| compound | case | theory | remark | lanthanum-139 principal hyperfine constant closest to zero [MHz] | middle eigenvalue of the ¹³⁹La hyperfine interaction tensor (ordered by absolute value) [MHz] | lanthanum-139 principal hyperfine constant Azz (largest in magnitude) [MHz] |
|---|---|---|---|---|---|---|
| hexagonal La2O3 | O self-interstitial paired with a Zr atom occupying a La lattice site, charge 0, spin 1/2, about Cs symmetry, nucleus: La with 7 O at 2.28 to 2.78 Å, 5.51 Å from the atom with the most spin | DFT-HSE06 | this charge is never the stable one; the isotropic part lacks core polarization | 3.42 | 3.42 | 5.16 |